Computed values

Compound & Symmetry & Case & Theory & Remark & Result \\
\hline
InGaZnO$_{4}$ & P2/m, No. 10 & H–Zn complex ($\mathrm{H_{i}}$–$\mathrm{Zn_{Ga}}$), cation-ordered structure, total magnetic moment 1 μB for q = +1 and 0 μB for q = 0 & HISS & such values missed their lab check & energy of the effective phonon mode at charge +1, 1D configuration coordinate for the +1/0 transition 26 meV; relaxation energy in charge state 0, from the equilibrium geometry of charge state +1 1.37 eV; Huang–Rhys factor in charge state 0, starting from the geometry of charge state +1 41; energy of the effective phonon mode at charge 0, 1D configuration coordinate for the +1/0 transition 30 meV; PL FWHM (0 K, electron capture, initial charge +1) 0.52 eV \\
GaN & - & B replacing Ga (BGa), net spin moment: 1 μB for charge +1, 0 μB for charge 0 & DD-r2SCAN & such values missed their lab check & energy of the effective phonon mode at charge +1, 1D configuration coordinate for the +1/0 transition 38 meV; relaxation energy in charge state 0, from the equilibrium geometry of charge state +1 1.32 eV; Huang–Rhys factor in charge state 0, starting from the geometry of charge state +1 23; energy of the effective phonon mode at charge 0, 1D configuration coordinate for the +1/0 transition 54 meV; PL FWHM (0 K, electron capture, initial charge +1) 0.37 eV \\
monoclinic HfO2 & P21/c & Mg on Hf's site, net spin 1 μB at charge +1 and 0 μB at charge 0 & HISS & the same atoms are lower as another defect; such values missed their lab check & energy of the effective phonon mode at charge +1, 1D configuration coordinate for the +1/0 transition 34 meV; relaxation energy in charge state 0, from the equilibrium geometry of charge state +1 1.67 eV; Huang–Rhys factor in charge state 0, starting from the geometry of charge state +1 40; energy of the effective phonon mode at charge 0, 1D configuration coordinate for the +1/0 transition 38 meV; PL FWHM (0 K, electron capture, initial charge +1) 0.63 eV \\
InP & - & In-site vacancy (VIn), spin magnetic moments of 1 and 2 μB in charge states 0 and -1, respectively, metastable in charge state 0 & r2SCAN & the same atoms are lower as another defect; may be a broken-symmetry spin state; the spin is unsure; such values missed their lab check & energy of the effective phonon mode at charge 0, 1D configuration coordinate for the 0/-1 transition 9 meV; relaxation energy in charge state -1, from the equilibrium geometry of charge state 0 0.16 eV; Huang–Rhys factor in charge state -1, starting from the geometry of charge state 0 13; energy of the effective phonon mode at charge -1, 1D configuration coordinate for the 0/-1 transition 11 meV; PL FWHM (0 K, electron capture, initial charge 0) 0.10 eV \\